Tl₂RuCl₂Br₄(110) surface (C2/m), 5.7 Å film / hybrid DFT (HSE06) (remark: doubtful: this k-mesh is coarse for a metal) / E_vac − E_VBM 6.88 eV
ordered In₀.₅Ga₀.₅S (Cm), 2D form, 2 layers / DFT (LDA) (remark: doubtful) / E_vac − E_VBM 5.52 eV
CsInBr₃(101̄0) surface (R3̄), 4.7 Å film / GAM / E_vac − E_VBM 5.15 eV
ScInS₃, point defect V_Sc× in a sheet, 20-atom cell / DFT (PBEsol) (remark: doubtful: the cell, or its vacuum, may be too small for this result) / E_vac − E_VBM 6.24 eV
LaZnSi(100) surface (I4̄m2), 4.2 Å film / DFT (r2SCAN) / E_vac − E_VBM 2.87 eV
ScBi₂SbTe₆ (Pm), 2D form, 1 layer / r2SCAN+D3(BJ) (remark: doubtful) / E_vac − E_VBM 5.51 eV
FrYO₂(112̄0) surface (P6₃/mmc), 3.5 Å film / r2SCAN+D3(BJ) / E_vac − E_VBM 4.01 eV
Ag₂SnSe₃(010) surface (Cmc2₁), 11.0 Å film / HSEsol / E_vac − E_VBM 5.98 eV
SrBiO₂Cl(010) surface (P2₁/m), 6.3 Å film / DFT (PBEsol) / E_vac − E_VBM 5.20 eV
BaAl2Ti2O8 (P-3), (10-11) surface, 4.1 Å film / HSEsol+SOC / E_vac − E_VBM 7.53 eV
InGa₅TeSe₅, 2D form / r2SCAN+rVV10 (remark: doubtful) / E_vac − E_VBM 5.87 eV
TaMoReS₆ (Cm), 2D form, 1 layer / HSE06+D3 / E_vac − E_VBM 6.02 eV
NaGeP (P63mc), (11-20) surface, 10.9 Å film / DFT (r2SCAN) / E_vac − E_VBM 3.70 eV
Cs2HfCl4Br2 (C2/m), (001) surface, 12.2 Å film / DFT (r2SCAN) / E_vac − E_VBM 6.75 eV
CuInS2 (Pnma), (010) surface, 9.5 Å film / r2SCAN+D3(BJ) / E_vac − E_VBM 5.29 eV [experimental value: CuInS2 (I-42d): ionisation energy 5.05 eV]
Na₂Li₂HfO₄(001) surface (C2/m), 12.2 Å film / BEEF-vdW / E_vac − E_VBM 4.56 eV
CdS (cadmium sulfide) (R3m), (112̄0) surface plane, 6.2 Å film / DFT (PBEsol) / E_vac − E_VBM 6.05 eV [experimental value: CdS (P63mc): ionisation energy 7.21 eV]
HfZrS₃Se (C2/m), 2D form, 1 layer / HSE06+D3 / E_vac − E_VBM 6.65 eV
Zn₃S₂Te(100) surface (Imm2), 9.9 Å film / r2SCAN+SOC / E_vac − E_VBM 5.88 eV
AuTlS2 (P4/mbm), (100) surface, 7.4 Å film / DFT (r2SCAN) / E_vac − E_VBM 5.48 eV
WMo₂S₆ (Cm), 2D form, 1 layer / r2SCAN+D3(BJ) / E_vac − E_VBM 6.07 eV
ordered MgS₀.₅Te₀.₅(110) surface (I4̄2d), 8.6 Å film / DFT (r2SCAN) / E_vac − E_VBM 6.08 eV
CsBi₂F₇, slab model of the (100) surface, about 7 Å thick (on the ordered crystal's own axes) / DFT (r2SCAN) / E_vac − E_VBM 6.72 eV
AuBiO₂, slab model of the (001) surface, about 12 Å thick (on the ordered crystal's own axes), with As for the outermost Bi / HISS / E_vac − E_VBM 6.32 eV